MoWSe$_4$ in P-6m2, Cl$_{Se}$ (next to 3 Mo), 1-in-16 replacement
functional: rVV10
cell parameter a: 3.341 Å
cell length c: 13.14 Å
average distance from the dopant site to its 3 nearest neighbors: 2.552 Å
ΔV/V (per-atom volumes): -0.810 %